{"formula": "KOsO2F2", "sg": "#127", "xc": "r2SCAN+rVV10", "current spin polarization along the optimal direction [%]": 0.0, "largest altermagnetic splitting between spin-up and spin-down bands [eV]": 0.00, "mean altermagnetic band splitting [eV]": 0.000}
{"formula": "NiRe2O6", "sg": "#136", "xc": "r2SCAN", "current spin polarization along the optimal direction [%]": 0.0, "largest altermagnetic splitting between spin-up and spin-down bands [eV]": 0.00, "mean altermagnetic band splitting [eV]": 0.000}
{"formula": "Mn2CrVTe4", "sg": "#15", "xc": "r2SCAN", "current spin polarization along the optimal direction [%]": 0.0, "largest altermagnetic splitting between spin-up and spin-down bands [eV]": 0.00, "mean altermagnetic band splitting [eV]": 0.000, "altermagnetic (AM) stabilisation energy ΔE = min(E_non-AM) − min(EAM) [meV per magnetic atom]": -25.2}
{"formula": "diiron trisulfide", "sg": "#9", "xc": "r2SCAN", "current spin polarization along the optimal direction [%]": 0.0, "largest altermagnetic splitting between spin-up and spin-down bands [eV]": 0.00, "mean altermagnetic band splitting [eV]": 0.000, "altermagnetic (AM) stabilisation energy ΔE = min(E_non-AM) − min(EAM) [meV per magnetic atom]": -10.7}
{"formula": "Nb2I7", "sg": "#5", "xc": "r2SCAN+rVV10", "current spin polarization along the optimal direction [%]": 0.0, "largest altermagnetic splitting between spin-up and spin-down bands [eV]": 0.00, "mean altermagnetic band splitting [eV]": 0.000, "altermagnetic (AM) stabilisation energy ΔE = min(E_non-AM) − min(EAM) [meV per magnetic atom]": -6.7}
{"formula": "Ba2NiH5", "sg": "#107", "xc": "r2SCAN", "current spin polarization along the optimal direction [%]": 0.0, "largest altermagnetic splitting between spin-up and spin-down bands [eV]": 0.00, "mean altermagnetic band splitting [eV]": 0.000}
{"formula": "CrTaCl7", "sg": "#131", "xc": "r2SCAN+rVV10", "current spin polarization along the optimal direction [%]": 0.0, "largest altermagnetic splitting between spin-up and spin-down bands [eV]": 0.00, "mean altermagnetic band splitting [eV]": 0.000, "altermagnetic (AM) stabilisation energy ΔE = min(E_non-AM) − min(EAM) [meV per magnetic atom]": -83.1}
{"formula": "AlV2S4", "sg": "#119", "xc": "r2SCAN", "current spin polarization along the optimal direction [%]": 0.0, "largest altermagnetic splitting between spin-up and spin-down bands [eV]": 0.00, "mean altermagnetic band splitting [eV]": 0.000, "altermagnetic (AM) stabilisation energy ΔE = min(E_non-AM) − min(EAM) [meV per magnetic atom]": -7.5}
{"formula": "KMn2(CN2)N", "sg": "#123", "xc": "r2SCAN", "current spin polarization along the optimal direction [%]": 0.0, "largest altermagnetic splitting between spin-up and spin-down bands [eV]": 0.00, "mean altermagnetic band splitting [eV]": 0.000, "altermagnetic (AM) stabilisation energy ΔE = min(E_non-AM) − min(EAM) [meV per magnetic atom]": -28.4}
{"formula": "Sr2MnInO5", "sg": "#46", "xc": "r2SCAN+U", "current spin polarization along the optimal direction [%]": 0.0, "largest altermagnetic splitting between spin-up and spin-down bands [eV]": 0.00, "mean altermagnetic band splitting [eV]": 0.000, "altermagnetic (AM) stabilisation energy ΔE = min(E_non-AM) − min(EAM) [meV per magnetic atom]": -69.6}
{"formula": "CdMnTe2", "sg": "#160", "xc": "r2SCAN+rVV10", "current spin polarization along the optimal direction [%]": 0.0, "largest altermagnetic splitting between spin-up and spin-down bands [eV]": 0.00, "mean altermagnetic band splitting [eV]": 0.000}
{"formula": "Cs3MnI5", "sg": "#140", "xc": "r2SCAN+rVV10", "current spin polarization along the optimal direction [%]": 0.0, "largest altermagnetic splitting between spin-up and spin-down bands [eV]": 0.00, "mean altermagnetic band splitting [eV]": 0.000}